| crystal | space group | method | formation energy from the elements [eV per atom] |
|---|---|---|---|
| Ba3Si6O12N2 | Cm | r2SCAN meta-GGA | -2.79 |